Within r2SCAN+rVV10, BaPt(CN)4 (P4/mmm, #123) is found to have a cell volume per atom of 21.0 Å^3/atom. Li4WO5 (lithium tungsten oxide) (P-1, #2) (temperature: 300) was studied in DFT-r2SCAN, where its phonon thermal conductivity κ_ph in the direction where it is highest, from the Boltzmann equation with r2SCAN at room temperature equals 2.81 W/mK, its mean κ_lat at room temperature with no phonon–isotope scattering (r2SCAN phonon BTE) equals 2.34 W/mK, its proportion of heat-carrying phonon scattering due to four-phonon interactions in an r2SCAN BTE calculation at room temperature equals 16 % and its r2SCAN BTE mean free path Λ_50 at 50% thermal conductivity accumulation at room temperature equals 15.5 nm. RbNa3Hg2 (P6/mmm) was studied in DFT-r2SCAN, where its crystal density equals 4.47 g cm⁻³, its atomization energy per atom equals 0.96 eV atom⁻¹ and its total DOS at the Fermi energy equals 0.556 per eV per atom. Within r2SCAN+rVV10, RbLiO (rubidium lithium oxide) (P4/nmm, #129) is found to have a crystal density of 4.03 g cm⁻³, an E_compound − E_competing phases of 20 meV per atom and an atomization energy per atom of 3.32 eV atom⁻¹. Within DFT-r2SCAN, BaB2C6 (P6/mmm, #191) is found to have a net spin moment of 0.00 μ_B/atom. Within vdW-DF-cx, TlSe-type In0.5Ga0.5Se (I4/mcm, #140) is found to have a net spin moment of 0.00 μ_B/atom. Na11Hg2Cd2 intermetallic (Cmm2, #35) was studied in r2SCAN, from the optical spectrum, where its conduction-electron plasma energy equals 5.30 eV. BaCa3TiN4 (I41/a) was studied in DFT-r2SCAN, where its ΔE_f equals -1.28 eV atom⁻¹. Within DFT-r2SCAN, Rb2PbF6 (rubidium lead fluoride) (P-3m1, #164) is found to have a ΔE_f of -2.64 eV atom⁻¹. Within DFT-r2SCAN, Ca2ScAsO6 (R-3) is found to have a ΔE_f of -2.87 eV atom⁻¹. MgIr8 intermetallic (I4/mmm, #139) was studied in DFT-PBEsol, where its net spin moment equals 0.00 μ_B/atom. ordered GaI0.5Br0.5 (Amm2, #38) was studied in G0W0 with spin-orbit coupling, where its calculated energy gap equals 2.16 eV.